First-principles data

DFT (r2SCAN) gives TeS [P3₂21] an average electron effective mass of 0.64 m₀.
DFT (r2SCAN) predicts that cesium oxide [P3̄m1] has an average electron effective mass of 0.40 m₀.
DFT (r2SCAN) gives lead scandium antimonate [P312] an average electron effective mass of 0.60 m₀.
DFT (r2SCAN) predicts that RbYO₂ [P6₃/mmc] has an average electron effective mass of 0.65 m₀.